DFT results

At the r2SCAN with HSE06 band edges level, Y_Sr in α-Sr3(PO4)2 (Wyckoff position 3a at (0, 0, 0), chemical potentials most favourable to the defect) shows an energy of formation for net charge +1 with the electron chemical potential at the VBM of -3.41 eV, an energy of formation for net charge 0 with the electron chemical potential at the VBM of 3.06 eV, an energy of formation for net charge -1 with the electron chemical potential at the VBM of 8.86 eV, an energy of formation for net charge -2 with the electron chemical potential at the VBM of 15.63 eV and an energy of formation for net charge -3 with the electron chemical potential at the VBM of 21.96 eV. At the r2SCAN with HSE06 band edges level, V_Cu in CuCdGaS3 (copper cadmium gallium sulfide) (Cm) (under the most favorable growth conditions for the defect) (remark: further charges may be stable) shows an energy of formation for net charge 0 with the electron chemical potential at the VBM of 0.55 eV and an energy of formation for net charge -1 with the electron chemical potential at the VBM of 0.74 eV.